Calculated properties

When the Pd_Ca^{0} defect in CaPdO3 (Cmcm) (30-atom cell, from the pure elements) is calculated with DFT-PBEsol, the formation energy is 6.99 eV.
We ran OFR2 on Sn substituting for Bi in Ca2BiAs (P4/mmm) (1 in 8) and found that its substitution energy is 0.31 eV.
When Hg4Mg6S2TeSe7 (Pm) is calculated with MACE-MPA-0 (machine-learned potential), the formation energy is -0.82 eV/atom.
We ran r2SCAN+D3(BJ)-ATM on the Ta_Zn defect (site 2 of 8) in zinc(II) sulfide (P3m1) (1 in 24) (remark: doubtful: the moment doesn't fit the electron count, so bands are partly filled on this k-mesh) and found that its net spin moment of the cell is 2.875 μB and its largest spin moment on one atom is 1.358 μB.
We ran DFT-PBEsol on the (100) surface of La2Ni2Au (Cmmm) (7.8 Å film) and found that its density of states within about 0.2 eV of the Fermi level is 0.809 states/eV per atom.
We ran r2SCAN+rVV10 on the Sn_V defect in trirutile Ta2VO6 (1 in 4) (remark: not the ground state) and found that its net spin moment of the cell is 9 μB and its largest spin moment on one atom is 2.221 μB.
We ran DFT-PBEsol on the Zr_Nb defect in K2TaNbO6 (Cm) (1 in 4) (remark: doubtful) and found that its net spin moment of the cell is 0.447 μB and its largest spin moment on one atom is 0.026 μB.
When a neutral Mg vacancy in Mg2Au9 (P-1) (33-atom cell, Mg-rich) is calculated with DFT-HSE06 (remark: doubtful: it includes the strain energy of another functional's geometry), the formation energy is 2.20 eV.
We ran DFT-r2SCAN on the Pd_Au defect (site 3 of 3) in Sr2Au4Ga3Al (C222) (1 in 12) and found that its density of states within about 0.4 eV of the Fermi level is 0.433 states/eV per atom.
We ran DFT-HSE06 on the Vac_Ga^{0} defect in V2CoGa (P4/mmm) (32-atom cell, from the pure elements) (remark: doubtful: it includes the strain energy of another functional's geometry) and found that its formation energy is 3.30 eV.
When WTi2C2Si (P6_3/mmc) is calculated with DFT-r2SCAN, the lattice constant a is 3.079 Å and the lattice constant c is 17.51 Å.
We ran DFT (LDA) on the Cu_Co defect in A15 V3Co (1 in 8) and found that its density of states within about 0.4 eV of the Fermi level is 1.153 states/eV per atom.
We ran DFT-PBEsol on the (010) surface of AgAl3 (Pmmn) (8.0 Å film) and found that its work function is 4.41 eV.
When the (110) facet of RhIn2 (Fm-3m) (11.1 Å film) is calculated with DFT-r2SCAN, the density of states within about 0.2 eV of the Fermi level is 0.492 states/eV per atom.
When Ca3Mn6SI17 (Cm) is calculated with DFT-HSE06, the calculated widest gap near the Fermi level is 2.676 eV and the largest spin moment on one atom is 4.550 μB.
When La substituting for Y in Y2PdGa7 (C222) (1 in 6) is calculated with DFT-HSE06, the density of states within about 0.4 eV of the Fermi level is 0.256 states/eV per atom.
When the (101) facet of Ti4Ru5Sn (P4/mmm) (9.0 Å film) is calculated with DFT-r2SCAN, the work function is 3.68 eV.
When RuIr (Pmma) is calculated with r2SCAN+rVV10, the density of states within about 0.2 eV of the Fermi level is 0.886 states/eV per atom and the mean Fermi velocity is 5.099 10⁵ m/s.
We ran DFT-r2SCAN on the (11-20) facet of LaYBi2 (R-3m) (4.5 Å film) and found that its calculated band gap is 0.88 eV.
We ran SG4 on Sc2TeSeCl2 (C2/c) (remark: doubtful) and found that its hole mass (harmonic mean over directions) is 0.424 m_e.
When W substituting for Ti in tetragonal SrTiO3 (I4/mcm) (1 in 8) is calculated with DFT-PBEsol, the substitution energy is 3.29 eV.
We ran DFT-PBEsol on the S_i^{0} defect in MgGd3AlS7 (P6_3) (24-atom cell) and found that its largest shift of a host atom is 0.605 Å.
We ran HSEsol+SOC on Sr2SnSb2 (P4/mbm) (remark: doubtful) and found that its density of states within about 0.2 eV of the Fermi level is 0.487 states/eV per atom.
When PdAu2In3Sn (P-1) is calculated with DFT-r2SCAN (remark: doubtful: it includes the strain energy of another functional's geometry), the formation energy is -0.29 eV/atom.